Simulation summary

## Pt3AuB [P-62m], element: Pt
PBEsol, harmonic results
DFT-PBEsol per-axis ⟨u²⟩^(1/2) of Pt at T = 298 K: 0.079 Å